Compound & Symmetry & Case & Method & Remark & Result \\
\hline
Ge4C & C2/m & - & DFT (PBEsol) & - & transverse speed of sound in a polycrystal 3.418 km/s; elastic Debye temperature 429.9 K \\
Ba2Mg6Ge3 & P31m & Sn substituting for Ge, 1 in 9 & hybrid DFT (HSE06) & - & density of states within about 0.4 eV of the Fermi level 0.316 states/eV per atom \\
MgLa5Sc2 & I4mm & In substituting for Mg, 1 in 4 & HISS & doubtful: the cells may differ in a second way, such as a distortion that only some of them made, so their differences needn't come from the stated change & density of states within about 0.4 eV of the Fermi level 1.100 states/eV per atom \\
Pt1 S1 Te1 & P2$_1$/m, monoclinic & - & DFT (PBEsol) & - & shortest distance between two atoms 2.411 Å \\
CaSeO3 & P21/c & In substituting for Se, 1 in 8 & HISS & doubtful & calculated widest gap near the Fermi level 3.076 eV \\
ScGa & Cmcm & (100) surface, 4.0 Å film & DFT (PBEsol) & - & work function 3.48 eV \\
Al3 As2 Ga1 Sb2 & Cm, monoclinic & - & hybrid DFT (HSE06) & - & hole mass (harmonic mean over directions) 0.189 m_e; shear modulus (Hill average) 38.24 GPa; Young's modulus (Hill average) 95.57 GPa; Poisson's ratio (Hill average) 0.249; Vickers hardness (empirical estimate) 5.775 GPa; longitudinal speed of sound in a polycrystal 5.134 km/s \\
Al2 Ba1 Mg1 Si1 & Imm2, orthorhombic & neutral Al vacancy (4-fold site), 25-atom cell & DFT (PBEsol) & - & density of states within about 0.4 eV of the Fermi level 0.360 states/eV per atom \\
CaPtAl & - & (100) film, about 7 Å thick, with Ga for the outermost Al & hybrid DFT (HSE06) & - & calculated band gap 0.00 eV \\
Co1 Fe1 & Pm-3m, cubic & (110) slab, 5.9 Å film & DFT-LDA & - & work function 5.27 eV \\
Ag2 O6 P1 Ta1 & C2/m, monoclinic & - & PET-MAD-S 1.6 (machine-learned potential) & - & volume 13.4 Å³ per atom \\
Co1 Fe3 Ni6 & P2$_1$/m, monoclinic & - & hybrid DFT (HSE06) & doubtful: it includes the strain energy of another functional's geometry & energy of formation -0.15 eV per atom \\